Computed values

NaLiTa₂S₄ (space group P-3m1)
functional: DFT-r2SCAN
hole mass (harmonic mean over directions): 0.574 m_e

Ga4As2BiP (space group I-4)
functional: MN12-SX
calculated band gap: 0.61 eV